{"compound": "SrCaSn", "space_group": "P21/m", "method": "DFT-r2SCAN", "electron band mass [m_e]": 0.26}
{"compound": "Na3Dy2HoS6", "space_group": "C2/m", "method": "DFT-r2SCAN", "electron band mass [m_e]": 0.54}
{"compound": "Bi4As2S3", "space_group": "P-3m1", "method": "r2SCAN+rVV10", "electron band mass [m_e]": 0.14}
{"compound": "K₄Sc₃GaO₈", "space_group": "R-3m, No. 166", "method": "DFT-r2SCAN", "electron band mass [m_e]": 0.52}
{"compound": "ZnSiO₃", "space_group": "Ibam, No. 72", "method": "DFT-r2SCAN", "electron band mass [m_e]": 0.45}
{"compound": "Na₂MnZr₂Se₆", "space_group": "C2/m, No. 12", "method": "r2SCAN+rVV10", "electron band mass [m_e]": 0.86}
{"compound": "SI₂O₆", "space_group": "C2/c, No. 15", "method": "r2SCAN+rVV10", "electron band mass [m_e]": 0.81}
{"compound": "Na₂AgCuF₈", "space_group": "P-1, No. 2", "method": "DFT-r2SCAN", "electron band mass [m_e]": 3.70}
{"compound": "TiIrBi", "space_group": "F-43m, No. 216", "method": "DFT-r2SCAN", "electron band mass [m_e]": 0.30}
{"compound": "Ba₄SbPO", "space_group": "I4mm, No. 107", "method": "r2SCAN+rVV10", "electron band mass [m_e]": 0.29}
{"compound": "MnF2", "space_group": "Pa-3", "method": "r2SCAN+U", "electron band mass [m_e]": 0.51}
{"compound": "Rb₄LaNd₃Se₈", "space_group": "R-3m, No. 166", "method": "r2SCAN+rVV10", "electron band mass [m_e]": 0.61}